DFT results

According to r²SCAN+rVV10, Al1 Cs1 Hg2 Se4 (space group No. 23) has an unsigned quadrupole coupling constant (QCC) of Hg of 597 MHz and a highest nuclear quadrupole resonance frequency of mercury of 298 MHz.
According to r2SCAN meta-GGA, Ga1 Ir1 Mg1 (space group No. 24) has an unsigned quadrupole coupling constant (QCC) of Ir of 592 MHz and a highest nuclear quadrupole resonance frequency of iridium of 296 MHz.
At the r2SCAN meta-GGA level, Mg6Pd2Au (space group P-3m1) shows an unsigned quadrupole coupling constant (QCC) of Au of 52.0 MHz and a highest nuclear quadrupole resonance frequency of gold of 26.0 MHz.
At the r2SCAN meta-GGA level, Au1 In2 La1 (space group No. 139) shows an unsigned quadrupole coupling constant (QCC) of Au of 38.1 MHz and a highest nuclear quadrupole resonance frequency of gold of 19.1 MHz.
At the r2SCAN meta-GGA level, Cr1 Fe1 Ge1 Mn1 (space group No. 119) shows an unsigned quadrupole coupling constant (QCC) of Mn of 16.9 MHz, a highest nuclear quadrupole resonance frequency of manganese of 5.07 MHz, an EFG tensor eigenvalue Vzz for Fe of 7.15 ×10²¹ V/m², a quadrupole asymmetry parameter for iron of 0.00, an EFG tensor eigenvalue Vzz for Ge of 4.42 ×10²¹ V/m² and a quadrupole asymmetry parameter for germanium of 0.00.
At the r2SCAN meta-GGA level, Au2 Sr2 Zn3 (space group No. 12) shows an unsigned quadrupole coupling constant (QCC) of Au of 282 MHz and a highest nuclear quadrupole resonance frequency of gold of 143 MHz.
At the r2SCAN meta-GGA level, ZrIrCu2 (space group I4/mmm) shows an unsigned quadrupole coupling constant (QCC) of Ir of 604 MHz and a highest nuclear quadrupole resonance frequency of iridium of 302 MHz.
At the r²SCAN+rVV10 level, Br1 F2 Hg1 Na1 (space group No. 11) shows an unsigned quadrupole coupling constant (QCC) of Hg of 239 MHz and a highest nuclear quadrupole resonance frequency of mercury of 126 MHz.